* CoPdGeSi (No. 4): DFT (PBE) mean distance between the palladium site and the 13 closest atoms 2.795 Å
* FePdGeSi (No. 4): DFT (PBE) mean distance between the palladium site and the 13 closest atoms 2.730 Å
* CoPdSi2 (No. 4): DFT (PBEsol) mean distance between the palladium site and the 13 closest atoms 2.651 Å
* Co3PdSiGe (No. 6): DFT (PBE) mean distance between the palladium site and the 13 closest atoms 2.672 Å